According to r2SCAN+rVV10, Ag5TiS4 (space group P-1) has a volume of 19.1 Å^3/atom. According to r2SCAN, SiSeBr2 (space group Pna2_1) has a volume of 33.4 Å^3/atom.